Computed values

- RbAuH$_{2}$ in P6$_{3}$/mmc: PBEsol change of the mean refractive index with pressure 63.02 10⁻³ per GPa, largest stress-optic coefficient 41.94 per TPa, largest acousto-optic figure of merit for longitudinal sound 127.26 10⁻¹⁵ s³/kg
- K$_{2}$SiTe$_{4}$ in P-1: r2SCAN+rVV10 change of the mean refractive index with pressure 108.17 10⁻³ per GPa, largest acousto-optic figure of merit for longitudinal sound 430.29 10⁻¹⁵ s³/kg, largest Brillouin figure n⁷p²/ρv 4669.6 10⁻⁹ m² s/kg
- Cs$_{2}$AuF in Pmmm: r2SCAN change of the mean refractive index with pressure 50.09 10⁻³ per GPa, largest stress-optic coefficient 36.46 per TPa, largest acousto-optic figure of merit for longitudinal sound 125.27 10⁻¹⁵ s³/kg, largest Brillouin figure n⁷p²/ρv 433.4 10⁻⁹ m² s/kg
- K$_{2}$NaAlAs$_{2}$ in Ibam: r2SCAN+rVV10 change of the mean refractive index with pressure -7.97 10⁻³ per GPa, largest stress-optic coefficient 28.96 per TPa, largest acousto-optic figure of merit for longitudinal sound 15.31 10⁻¹⁵ s³/kg, largest Brillouin figure n⁷p²/ρv 69.2 10⁻⁹ m² s/kg
- cotunnite-type SnCl$_{2}$: r2SCAN+rVV10 change of the mean refractive index with pressure 76.47 10⁻³ per GPa, largest stress-optic coefficient 47.68 per TPa, largest acousto-optic figure of merit for longitudinal sound 285.91 10⁻¹⁵ s³/kg, largest Brillouin figure n⁷p²/ρv 2234 10⁻⁹ m² s/kg
- Cs$_{2}$SnCl$_{4}$ in Aea2: r2SCAN+rVV10 change of the mean refractive index with pressure 54.20 10⁻³ per GPa, largest stress-optic coefficient 69.12 per TPa, largest acousto-optic figure of merit for longitudinal sound 220.1 10⁻¹⁵ s³/kg, largest Brillouin figure n⁷p²/ρv 1516.8 10⁻⁹ m² s/kg
- CsAuTe in Pmma: r2SCAN+rVV10 change of the mean refractive index with pressure 110.47 10⁻³ per GPa, largest stress-optic coefficient 318.55 per TPa, largest acousto-optic figure of merit for longitudinal sound 2020.84 10⁻¹⁵ s³/kg, largest Brillouin figure n⁷p²/ρv 7357 10⁻⁹ m² s/kg
- Cs$_{2}$Mo$_{2}$O$_{7}$ in P2$_{1}$/c: r2SCAN+rVV10 change of the mean refractive index with pressure 26.95 10⁻³ per GPa, largest stress-optic coefficient 30.5 per TPa, largest acousto-optic figure of merit for longitudinal sound 73.63 10⁻¹⁵ s³/kg, largest Brillouin figure n⁷p²/ρv 600 10⁻⁹ m² s/kg